Simulation summary

Compound & Case & Theory & Remark & Result \\
\hline
gaseous IrOCl & name: chlorooxoiridium & r2SCAN-D4//ωB97X-D3(BJ) & not checked against measurements; a ground state's spin is unsure & adiabatic electron affinity 2.60 eV; anion vertical detachment energy 2.64 eV \\
gaseous Mg(EtCp)2 & name: bis(ethylcyclopentadienyl)magnesium & r2SCAN-D4//ωB97X-D3(BJ) & not checked against measurements; the ion is at best metastable & adiabatic electron affinity -0.22 eV; anion vertical detachment energy 0.99 eV \\
gaseous Hf(CF3)Cl2 & name: dichloro(trifluoromethyl)hafnium & ωB97M-V//ωB97X-D3(BJ) & not checked against measurements; spin-contaminated & adiabatic electron affinity 1.64 eV \\
gaseous SnCl2(NiPr2) & name: dichloro(diisopropylamido)tin & ωB97M-V//ωB97X-D3(BJ) & not checked against measurements & adiabatic electron affinity 3.11 eV \\
gaseous SiCl2BrI & name: bromodichloroiodosilane & CCSD(T)//ωB97X-D3(BJ) & not checked against measurements & adiabatic electron affinity 1.26 eV; anion vertical detachment energy 2.68 eV \\
gaseous CuI & name: copper monoiodide & r2SCAN-D4//ωB97X-D3(BJ) & not checked against measurements & adiabatic electron affinity 1.59 eV \\
gaseous Mo(NCMe) & name: (acetonitrile)molybdenum & CCSD(T)//ωB97X-D3(BJ) & not checked against measurements; a ground state's spin is unsure & adiabatic electron affinity 0.72 eV; anion vertical detachment energy 0.74 eV \\
gaseous TiCl3(acac) & name: (acetylacetonato)trichlorotitanium & ωB97M-V//ωB97X-D3(BJ) & not checked against measurements; far from the other functionals & adiabatic electron affinity 2.56 eV; anion vertical detachment energy 3.06 eV \\
gaseous Rh(PH3) & name: (phosphine)rhodium & PBE0-D3(BJ)//ωB97X-D3(BJ) & not checked against measurements; a ground state's spin is unsure; more diffuse functions might bind the anion more & adiabatic electron affinity 0.37 eV; anion vertical detachment energy 0.35 eV \\
gaseous B(SH)3 & name: tris(sulfanyl)borane & PBE0-D3(BJ)//ωB97X-D3(BJ) & not checked against measurements; the ion is at best metastable & adiabatic electron affinity 0.01 eV; anion vertical detachment energy 1.04 eV \\
gaseous Al(vinyl) & name: vinylaluminium & r2SCAN-D4//ωB97X-D3(BJ) & not checked against measurements; more diffuse functions might bind the anion more; the ion is at best metastable & adiabatic electron affinity 0.41 eV; anion vertical detachment energy 0.44 eV \\
gaseous ReCl3 & name: rhenium trichloride & B2GP-PLYP-D3(BJ)//ωB97X-D3(BJ) & not checked against measurements; a ground state's spin is unsure; the ion may have a lower form & adiabatic electron affinity 2.38 eV; anion vertical detachment energy 2.99 eV \\
gaseous CF3CH=CHF & name: (E)-1,3,3,3-tetrafluoropropene & r2SCAN-D4//ωB97X-D3(BJ) & this method's mean absolute error is over its lab check's limit; the ion is at best metastable & adiabatic electron affinity -0.18 eV \\
gaseous CF3OO & name: trifluoromethylperoxyl radical & ωB97M-V//ωB97X-D3(BJ) & - & adiabatic electron affinity 2.41 eV \\
gaseous OCH2CF3 & name: 2,2,2-trifluoroethoxyl radical & B2GP-PLYP-D3(BJ)//ωB97X-D3(BJ) & - & adiabatic electron affinity 2.49 eV \\
gaseous IrCp(NH3) & name: ammine(cyclopentadienyl)iridium & B2GP-PLYP-D3(BJ)//ωB97X-D3(BJ) & not checked against measurements; spin-contaminated & adiabatic electron affinity (the anion is rearranged) 0.14 eV; anion vertical detachment energy (the anion is rearranged) 0.67 eV \\
gaseous B(SiCl3)Cl & name: chloro(trichlorosilyl)boron & ωB97M-V//ωB97X-D3(BJ) & not checked against measurements; a ground state's spin is unsure & adiabatic electron affinity 1.77 eV \\
gaseous ZnMe(NEtMe) & name: (ethylmethylamido)(methyl)zinc & CCSD(T)//ωB97X-D3(BJ) & not checked against measurements; the ion is at best metastable & adiabatic electron affinity -0.38 eV; anion vertical detachment energy 0.63 eV \\
gaseous YBr(NH2) & name: amidobromoyttrium & ωB97M-V//ωB97X-D3(BJ) & not checked against measurements & adiabatic electron affinity 1.16 eV \\
gaseous SeCl4 & name: selenium tetrachloride & PBE0-D3(BJ)//ωB97X-D3(BJ) & this method's mean absolute error is over its lab check's limit & adiabatic electron affinity 3.68 eV \\
gaseous InH(hmds) & name: (bis(trimethylsilyl)amido)hydridoindium & ωB97M-V//ωB97X-D3(BJ) & not checked against measurements & adiabatic electron affinity 2.01 eV \\
gaseous CuCl(CNMe) & name: chloro(methyl isocyanide)copper & ωB97M-V//ωB97X-D3(BJ) & not checked against measurements & adiabatic electron affinity 0.48 eV; anion vertical detachment energy 1.27 eV \\
gaseous ZrF2(OH)2 & name: difluorodihydroxozirconium & r2SCAN-D4//ωB97X-D3(BJ) & not checked against measurements; the ion is at best metastable; a dipole-bound anion wouldn't show in this basis & adiabatic electron affinity -0.02 eV \\
gaseous AlH2(tBu) & name: (tert-butyl)dihydridoaluminium & PBE0-D3(BJ)//ωB97X-D3(BJ) & not checked against measurements & adiabatic electron affinity 0.47 eV; anion vertical detachment energy 1.10 eV \\